Calculated properties

r²SCAN predicts that PdSn [P6₃/mmc] has a rigidity modulus of 30 GPa and a Young's modulus of 84 GPa. r²SCAN gives CuRuO4 [Cmmm] a rigidity modulus of 88 GPa and a Young's modulus of 230 GPa. r²SCAN predicts that VReN3 [Cmcm] has a rigidity modulus of 148 GPa and a Young's modulus of 377 GPa. r²SCAN gives Re₂FeNi₁₂Ir₈B₆ [Fm-3m] a rigidity modulus of 81 GPa and a Young's modulus of 222 GPa.